Simulation summary

Compound  Space group  Method  Result  expt.
kesterite CZTS  -  r2SCAN  density 4.60 g/cm³; signed distance to the hull of all other phases (positive above) 3 meV/atom; cohesion energy 3.60 eV atom⁻¹  density = 4.404 g/cm³ (single crystal)
Ag2ZnAlF7 weberite  -  r2SCAN  density 5.28 g/cm³; signed distance to the hull of all other phases (positive above) 1 meV/atom; cohesion energy 4.08 eV atom⁻¹  -
tetragonal Ti8N5  No. 115  r2SCAN  density 5.02 g/cm³; signed distance to the hull of all other phases (positive above) 44 meV/atom; cohesion energy 6.31 eV atom⁻¹; electronic DOS g(E_F) 0.49 per eV per atom  -
hexagonal TaPt3  No. 194  r2SCAN  density 20.39 g/cm³; cohesion energy 6.99 eV atom⁻¹; electronic DOS g(E_F) 0.45 per eV per atom  -
monoclinic ZrW7Si16O48  No. 5  r²SCAN+U  density 4.82 g/cm³; signed distance to the hull of all other phases (positive above) 82 meV/atom  -
Pb2MnTeO6  Fm-3m  r²SCAN+U  density 8.66 g/cm³  density = 8.643 g/cm³ (cubic, single crystal, X-ray density)
rhombohedral LiTaTeO6  No. 146  PBEsol  density 6.67 g/cm³; signed distance to the hull of all other phases (positive above) -15 meV/atom  -
rhombohedral AlTiN2  No. 166  r2SCAN  density 4.79 g/cm³; signed distance to the hull of all other phases (positive above) 216 meV/atom; cohesion energy 6.03 eV atom⁻¹; electronic DOS g(E_F) 0.32 per eV per atom  -
rhombohedral NaSbTe2  No. 166  r²SCAN+rVV10  density 5.36 g/cm³; signed distance to the hull of all other phases (positive above) -30 meV/atom; cohesion energy 2.77 eV atom⁻¹  NaSbTe2 (cubic, Fm-3m): density = 5.24 g/cm³ (X-ray density, metastable, quenched)
cubic GdHfRh2  No. 225  r2SCAN  density 12.04 g/cm³; signed distance to the hull of all other phases (positive above) 110 meV/atom; cohesion energy 6.08 eV atom⁻¹; electronic DOS g(E_F) 0.69 per eV per atom  -
monoclinic Cs3GaSe3  No. 14  r2SCAN  density 4.31 g/cm³; signed distance to the hull of all other phases (positive above) -19 meV/atom; cohesion energy 3.08 eV atom⁻¹  -
trigonal BaMg2P2  No. 164  r²SCAN+rVV10  density 3.31 g/cm³; signed distance to the hull of all other phases (positive above) -120 meV/atom; cohesion energy 3.72 eV atom⁻¹  -